Calculated properties

r²SCAN gives Zr4Al (space group I4/m) an energy of formation of -0.2 eV per atom.
r²SCAN gives NaMgTlF4 (space group I4mm) a hole mass (harmonic mean over directions) of 1.042 m_e.